Simulation summary

## chalcopyrite magnesium silicon phosphide (space group No. 122), at the r²SCAN equilibrium geometry
DFT-HSE06 results
calculated smallest direct gap: 2.00 eV
experimental value: band gap 2.03 eV (chalcopyrite, 298 K, pseudodirect, E perpendicular to c, photoconductivity)

## tetragonal Na2ZnGe2Se6 (space group No. 140), based on the r²SCAN-rVV10 crystal structure
G₀W₀@r2SCAN, plus r2SCAN's shift by spin-orbit coupling results
calculated smallest direct gap: 2.94 eV